Simulation summary

In-Ga-Zn oxide (amorphous, 1:3:2 metal atomic ratio), O atom (neighbours Ga at 1.84 Å (which has 4 O), Ga at 1.88 Å (5 O), In at 2.17 Å (5 O)), no defects, quench #7, broadening = 1 eV, energy calibrated to expt. ZnO peak
functional: r2SCAN with a full core hole
remark: not checked against measurements; a learned potential made the glass
peak absorption cross section at the oxygen K edge (1st peak out of 3): 1.02 Mb
oxygen K-edge photoabsorption cross section at peak 2 of 3: 1.04 Mb
O K-edge XANES intensity at the top of peak 3 of 3 (as a cross section): 0.61 Mb